First-principles data

r2SCAN+rVV10 run on monoclinic LaTaO4 (P21/c) finished: D_calc = 7.86 g/cc, energy above the lowest-energy combination of other phases = -54 meV atom⁻¹, crystal binding energy relative to isolated atoms = 7.53 eV per atom
r2SCAN run on ZnCd2MgSe4 (No. 82) finished: D_calc = 4.94 g/cc, energy above the lowest-energy combination of other phases = 7 meV atom⁻¹, crystal binding energy relative to isolated atoms = 2.89 eV per atom